Computed values

Within r2SCAN, PtCo4Hf in F-43m, #216 is found to have an enthalpy of formation of -0.4 eV/atom.
Within SevenNet-0 (machine-learned potential), CaRb2BrClI2 in Immm, #71 is found to have an enthalpy of formation of -1.9 eV/atom.
Within r2SCAN+rVV10, CsYS2 in R-3m is found to have an enthalpy of formation of -2.2 eV/atom.
Within HSE06, Al3PtLa in I4mm, #107 is found to have an enthalpy of formation of -1.0 eV/atom.
FeMnNb4Ta4 in Cmmm, #65 was studied in PET-OMat-S (machine-learned potential), where its enthalpy of formation equals -0.1 eV/atom.
Within optB86b-vdW, WMo2S5Te in Cm (remark: doubtful: it includes the strain energy of another functional's geometry) is found to have an enthalpy of formation of -0.9 eV/atom.
Within r2SCAN+D3(BJ), ordered BiTa0.5Nb0.5O4 in C2, #5 is found to have an enthalpy of formation of -2.4 eV/atom.
In3P2As in C222, #21 was studied in PET-OMAD-S+D3(BJ) (machine-learned potential), where its enthalpy of formation equals -0.1 eV/atom.
Within PET-OMat-S (machine-learned potential), SnCsTe2S in P1, #1 is found to have an enthalpy of formation of -0.6 eV/atom.
Within GAM, BaPtSn2 in R-3m is found to have an enthalpy of formation of -0.5 eV/atom.
Within r2SCAN, SnCd2Hg2Se5 in I-4m2 is found to have an enthalpy of formation of -0.4 eV/atom.
LaSc2InN4 in Pmmm was studied in PET-OMat-S (machine-learned potential), where its enthalpy of formation equals -1.1 eV/atom.
Within r2SCAN, WVTi2N2 in P4mm, #99 is found to have an enthalpy of formation of -0.6 eV/atom.
ZnNaK2F6 in Fm-3m, #225 was studied in WC, where its enthalpy of formation equals -2.4 eV/atom.
BiGa2AgSe2 in I-4m2, #119 was studied in PET-MAD-S 1.6 (machine-learned potential), where its enthalpy of formation equals -0.3 eV/atom.
InAu in P-1, #2 was studied in PET-OMAD-S (machine-learned potential), where its enthalpy of formation equals -0.2 eV/atom. Experimentally, InAu (phase not stated) has a formation enthalpy of -10.8 kcal/mol (298.15 K).